Calculated properties

Mn4AuC2As (P-6m2) by r²SCAN+rVV10 (remark: doubtful) → density of states within about 0.2 eV of the Fermi energy 0.360 states/eV per atom
Ga4Al3P6As (R3m), -1% biaxial strain in the (10-10) plane by DFT (PBEsol) → electron band mass 0.36 m_0